H_i defect in amorphous In-Ga-Zn oxide, cation ratio In:Ga:Zn = 3:1:2, mean over sites, Fermi level at the conduction band minimum, against ½H2
functional: HSE06 (relaxed in HSE06)
remark: a learned potential made the glass; not checked against measurements; some of its traps are shallow in r2SCAN, and may ionise in a larger cell
E_f (q = -1): 0.84 eV

Si(001)-(2×1), bare except at the reaction site, reaction SiHCl2* → SiHCl* + Cl* (decomposition of an adsorbed fragment; the group's Cl moves to a surface Si atom that is three or more bonds from its site, and its Si atom bonds to a surface Si atom that is two bonds from its site) at the two atoms of one dimer (Si-SiHCl2 and Si-H), 2.36 nm² cell
functional: r2SCAN+rVV10
remark: not checked against measurements
reaction energy into the product at the optimal site identified: -0.90 eV

pristine monoclinic HfO2(-111) slab after swapping 10.7 O atoms per nm² for 2 F atoms each, 1.31 nm² cell
functional: r2SCAN+rVV10
remark: a rebuilt layer, which a real surface needn't reach; from a provisional projection
F-Hf ICOHP (avg.), added F attached to 2 Hf: -4.17 eV
average F–Hf ICOBI of added F atoms coordinated to 2 Hf: 0.43

RuH(PF2)(PF3)2(ads) → RuH(PF3)2(ads) + PF2(ads) on Ru(0001)
functional: harmonic transition-state theory on RPBE//rev-vdW-DF2
remark: a bond is so stretched that an adsorbate may be little more than its pieces; a ligand is bound by another atom than usual; the saddle has no imaginary mode on a rigid slab; an earlier saddle may be higher
log10 of the site-normalized backward rate constant in s⁻¹ at unit coverages, 300 °C: 10.8

OH⁻ formation via Fe atom loss upon electron attachment to gas-phase Fe(OH)
functional: PBE0-D3(BJ)//ωB97X-D3(BJ)
remark: not checked against measurements; a ground state's spin is unsure
thermochemical onset at 0 K: 1.93 eV

isolated K atom on substrate-free 1H-WS2 single layer with two side-by-side through-thickness S divacancies
functional: rev-vdW-DF2 on r2SCAN+rVV10 geometries
remark: the same calculation in r2SCAN+rVV10 missed its lab check
E_sheet + E_free atom − E_sheet+atom at the most stable site: 2.69 eV
ΔE_TS for atom permeation, referenced to the gas-phase atom: 2.98 eV
energy relative to an adatom on the pristine sheet at its deepest site: -1.52 eV
energy relative to an adatom on the pristine sheet at the transition state for passing through: 4.16 eV

hydrogenated a-SiCN containing 39 atom % H (Si36N22C28H54 supercell), reaction Si-H + HCl → Si-Cl + H2 of one molecule with one Si-H bond, mean over 3 typical bonds
functional: PBE0-D3(BJ) on r2SCAN+rVV10 geometries
remark: the same calculation in r2SCAN+rVV10 missed its lab check on reaction energies; the glass is a bond-switching model
E(reacted glass) + E(gas-phase by-product) − E(pristine glass) − E(gas-phase reactant): -0.95 eV

AlH(OSiH3)⁻ + H dissociation channel of electron attachment to an isolated AlH2(OSiH3) molecule
functional: CCSD(T)//ωB97X-D3(BJ)
remark: not checked against measurements
thermochemical onset at 0 K: 2.23 eV

a-Si3N4 surface bearing 4.3 NH2 groups and 4.3 NH groups per nm², reaction N-H* + RuCp2 → N-Ru(C5H5)* + CpH (RuCp2 = bis(cyclopentadienyl)ruthenium) at a full inhibitor layer of acetic acid (bound by AcOH + NH2* → C2H3O2* + NH3; 4.3 per nm²), less one molecule per cell,, 1.16 nm² cell, gas at 10 Pa
functional: transition-state theory on ωB97M-V//r2SCAN+rVV10
remark: not checked against measurements; its edge-sharing tetrahedra may be unusually reactive; one patch of a glass that a learned potential made; the slab has a lower form; with estimated vibrations
Arrhenius activation energy referenced to the adsorbed state at 250 °C: 3.60 eV
lg(k/s⁻¹) for the reaction starting from the adsorbed state, 250 °C: -22.9
log10 of the reverse rate constant in s⁻¹ at 250 °C: 5.9
log10 γ (γ = reaction probability per collision) at 250 °C: -30.8

pair of neutral C and Re atoms in vacuum, lowest electronic state found, spin-unrestricted
functional: scalar-relativistic Hartree-Fock
remark: unlike r2SCAN's
N↑ − N↓ at 0.9 Å separation: 3

hydrogenated a-SiCN containing 21 atom % H (Si46N32C26H28 supercell), one Ar atom, at one cell's bottleneck, in a ring of 8 Si, 4 C and 4 N atoms, centred 1.57 Å from the nearest atom of the undisturbed glass, closest contact Ar to H 2.12 Å, at the transition state
functional: r2SCAN+rVV10
remark: the glass is a bond-switching model
highest harmonic frequency of the guest (host atoms fixed): 290 cm-1
ω_harm of the guest (2nd highest mode, fixed host): 140 cm-1

bare W(110), Mo(CO)6 adsorbed on a full inhibitor layer of ethanol (bound by EtOH → C2H5O* + ½ H2; 6.7 per nm²), 1.48 nm² cell
functional: transition-state theory on r2SCAN+rVV10
remark: not checked against measurements; it binds more strongly between the inhibitors; with estimated vibrations
log10 of the molecular desorption rate constant in s⁻¹ at 150 °C: 12.7

amorphous mixed oxide of indium, gallium and zinc in the atomic proportions 2:1:1, O atom (neighbours In at 2.02 Å (which has 5 O), In at 2.14 Å (6 O), In at 2.14 Å (6 O)), defect-free, quenched sample 2
functional: LAK ΔSCF on r2SCAN geometries
remark: not checked against measurements; a learned potential made the glass
ΔE_B(O 1s) with respect to the pristine-film O average: -0.51 eV

an O vacancy in amorphous Ga-Zn oxide (Ga:Zn = 2:1), 168-atom sample no. 3
functional: DD-PBE0 + transition-state theory with r2SCAN prefactors
remark: a learned potential made the glass; not checked against measurements
log₁₀ D_eff (cm² s⁻¹) at 100 °C, accounting for trapping in charge state 0, with the Fermi level at the conduction-band minimum: -42.3
log₁₀ D_eff (cm² s⁻¹) at 200 °C, accounting for trapping in charge state 0, with the Fermi level at the conduction-band minimum: -33.4
log₁₀ D_eff (cm² s⁻¹) at 300 °C, accounting for trapping in charge state 0, with the Fermi level at the conduction-band minimum: -27.6
log₁₀ D_eff (cm² s⁻¹) at 400 °C, accounting for trapping in charge state 0, with the Fermi level at the conduction-band minimum: -23.5

supported W_5 cluster on 1L HfS2 (1T polytype), lowest form found, unreacted with the surface
functional: r2SCAN+rVV10
remark: this method missed its lab check; rests on an intact structure that is metastable against reacting with the surface
energy released per atom when isolated adatoms aggregate into the cluster (positive if exothermic): 0.76 eV
binding energy of one atom to the rest of the adsorbed cluster, relative to an isolated adatom (positive if bound): 1.51 eV
E_form per atom (vs. bulk metal): 3.26 eV
E_b/n relative to isolated gas-phase atoms (positive = bound): 5.09 eV
dissociation energy into adsorbed 3-atom and 2-atom clusters: 3.79 eV

Ca-doped polar orthorhombic Hf0.5Zr0.5O2 (Pca2₁) with Ca on 3.12% of cation sites and charge-compensating vacancies on 1.56% of O sites, (001) film at +2% biaxial strain, one quasi-random Zr16Hf15CaO63 cell, uniform polarization reversal with the polar and spacer layers swapping roles
functional: r2SCAN+rVV10
average relative displacement of anions and cations on polarization reversal: 0.496 Å
average dynamical charge per anion along the switching path: -1.88 e

wurtzite GaN with 8.33% Gd on the cation sublattice, (0001) film at -1% biaxial strain, one quasi-random Ga44Gd4N48 cell, single domain
functional: r2SCAN+rVV10
piezoelectric tensor component e33 at fixed internal coordinates: -0.93 C m⁻²
internal-strain part of the piezoelectric stress constant e33: 1.80 C m⁻²
frozen-ion elastic constant C33: 437 GPa

amorphous InGaZnO4 (cooled at 270 K/ps), O atom (of a hydroxyl; neighbours Zn at 1.98 Å (which has 4 O), Zn at 2.03 Å (4 O), In at 2.31 Å (4 O); H at 1.000 Å; 1.0 Å from the defect) at interstitial H (charge -1; as a hydroxyl; nearest metals Zn at 2.5 Å, Ga at 2.6 Å, Zn at 2.6 Å, Ga at 2.8 Å and In at 2.8 Å)
functional: LAK on r2SCAN geometries
remark: such values missed their lab check; a learned potential made the glass; it may ionize in a larger cell; metals trap two of the electrons, and in HSE06 such forms are almost never as stable as charge +1
¹⁷O QCC (C_Q): -4.25 MHz
η (EFG): 0.74

Ni1 Si2 (Fm-3m), suspended (111)-oriented film, 1.55 nm in thickness,, 15 atomic layers, both faces Si-terminated and cut 0.78 Å above the next Ni layer, 300 K, current along [10-1]
functional: PBEsol on rescaled r2SCAN geometries
remark: not checked against measurements
ballistic Landauer conductance per width: 9.87 G₀/nm
ballistic conductance normalised to cross-sectional area: 0.491 ×10¹⁵ S/m²
specific ballistic conductance (G/A) divided by its bulk value: 0.841
ratio of electrical conductivity to that of the bulk for a common constant relaxation time: 0.735

gaseous InH(NMe3), name: hydrido(trimethylamine)indium
functional: ωB97M-V//ωB97X-D3(BJ)
remark: not checked against measurements
vertical IP: 6.94 eV
first adiabatic ionization energy: 6.70 eV

aqueous cleavage of the Ge-Si bond of Ge(OSiH3)2(SiH3)-SiH3 (a cluster model of SiGe under its native oxide) by water, 3 further explicit waters, in pure water, direct path with no adduct
functional: ωB97M-V/SMD//B3LYP-D4
remark: this method missed its lab check; the change with temperature is unreliable; ωB97M-V's barriers for Ge and SiGe are far above those from measured etch rates
Δ‡G at 80 °C (greatest increase from the reactants or any preceding local minimum): 167.8 kJ mol⁻¹
per-bond log10 TST rate (rate in s⁻¹) in water alone at T = 80 °C: -12.0
Δ‡G at 160 °C (greatest increase from the reactants or any preceding local minimum): 182.4 kJ mol⁻¹
per-bond log10 TST rate (rate in s⁻¹) in water alone at T = 160 °C: -9.0

dissociation of Mo(NH2)F6* into MoF6* and NH2* on Mo/N-terminated β-Mo2N(001)
functional: RPBE//rev-vdW-DF2
remark: this method puts whole depositions too far uphill
Δ_rE for separately adsorbed species: -0.34 eV

gas-phase dissociative ionization e⁻ + Ga(tBu)3 → Ga(tBu)2 + tBu⁺ + 2 e⁻
functional: r2SCAN-D4//ωB97X-D3(BJ)
remark: not checked against measurements
thermochemical onset at 0 K: 8.97 eV

the gas-phase dissociation CH3CF=CH2⁺ → CH3CCH2 + F⁺, parent molecule: 2-fluoropropene
functional: ωB97M-V//ωB97X-D3(BJ)
remark: not checked against measurements
dissociation energy (T = 0 K): 13.41 eV

gas-phase dissociative ionization e⁻ + SiH3(CH2Ph) → SiH2(CH2Ph)⁺ (rearranged) + H + 2 e⁻
functional: r2SCAN-D4//ωB97X-D3(BJ)
remark: not checked against measurements
thermochemical onset at 0 K: 10.16 eV

MoN adsorbed on Mo(110)
functional: RPBE//rev-vdW-DF2
remark: the same calculation in rev-vdW-DF2 missed its lab check
reaction energy of formation from solid molybdenum, gaseous NH3 and gaseous H2: 0.43 eV

aqueous cleavage of the Si-C bond of Si(OH)3-CH=CH2 (a cluster model of a low-k film, as made or after a plasma) by F⁻, 3 further explicit waters, etchant at 1 mol/L, associative path
functional: r2SCAN-D4/SMD//B3LYP-D4
remark: this method missed its lab check; the change with temperature is unreliable
log10 k (Eyring, per bond, k in s⁻¹, 80 °C, 1 M etchant): -7.1

an isolated pair of neutral Ga and Lu atoms, lowest electronic state found, spin-unrestricted
functional: scalar-relativistic r2SCAN
⟨S²⟩(R = 2.4 Å): 2.18

WSi2 (I4/mmm), Na migration by the vacancy mechanism, on Si's site, paired with a vacancy of Si
functional: DFT (r2SCAN)
remark: not checked against measurements; may not be converged with the cell's size
impurity–vacancy binding energy (positive if attractive): -0.09 eV

Rh (Fm-3m), substitutional Cu (Cu_Rh)
functional: RPBE on r2SCAN geometries
remark: not checked against measurements
solution energy of Cu relative to bulk Cu: 0.30 eV

gaseous V(NH2)2⁺, triplet, cation of: diamidovanadium
functional: ωB97M-V//ωB97X-D3(BJ)
remark: the singlet is spin-contaminated, so the true gap is probably about twice this
electronic energy difference (singlet minus triplet): 0.49 eV

a free-standing (110) film of 4 cation layers cut from rutile (P42/mnm) TiO2, 2×1 cell, with 4 HF taken up on each face per 38 Å² cell
functional: r2SCAN+rVV10
remark: not checked against measurements
average bond length d_avg in cation layer 1 from the surface (mean of both sides of the slab): 1.935 Å
average bond length d_avg in cation layer 2 from the surface (mean of both sides of the slab): 1.951 Å